{"compound": "Sn₂GePb₅", "space_group": "Cmm2", "system": "(001)-plane biaxial strain: +1%", "method": "PET-OMAD-S (machine-learned potential)", "remark": "without LO-TO splitting", "maximum zone-center phonon frequency (no LO-TO splitting) [cm-1]": 182}
{"compound": "SrAl₂Te₄ (strontium aluminum telluride)", "space_group": "I422", "method": "r²SCAN", "remark": "without LO-TO splitting", "maximum zone-center phonon frequency (no LO-TO splitting) [cm-1]": 352}
{"compound": "TlO (thallium oxide)", "space_group": "I4/mmm", "method": "r²SCAN", "remark": "without LO-TO splitting", "maximum zone-center phonon frequency (no LO-TO splitting) [cm-1]": 457}
{"compound": "CuAl", "space_group": "Pm-3m", "system": "+0.8% biaxial strain in the (001) plane", "method": "PET-OMat-S (machine-learned potential)", "remark": "without LO-TO splitting", "maximum zone-center phonon frequency (no LO-TO splitting) [cm-1]": 247}
{"compound": "Ag₂Te₂Se", "space_group": "C2/m", "method": "GGA-PBEsol", "remark": "without LO-TO splitting", "maximum zone-center phonon frequency (no LO-TO splitting) [cm-1]": 169}
{"compound": "ordered InP₀.₇₅Sb₀.₂₅", "space_group": "R3m", "method": "HSEsol", "remark": "without LO-TO splitting", "maximum zone-center phonon frequency (no LO-TO splitting) [cm-1]": 337}
{"compound": "SrMgZn₂F₈ (strontium magnesium zinc fluoride)", "space_group": "Cmmm", "system": "(001)-plane biaxial strain: +2.4%, cell clamped out of plane", "method": "GGA-PBEsol", "remark": "without LO-TO splitting", "maximum zone-center phonon frequency (no LO-TO splitting) [cm-1]": 455}
{"compound": "LiZrNO", "space_group": "Pmmn", "method": "SevenNet-l3i5 (machine-learned potential)", "remark": "without LO-TO splitting", "maximum zone-center phonon frequency (no LO-TO splitting) [cm-1]": 563}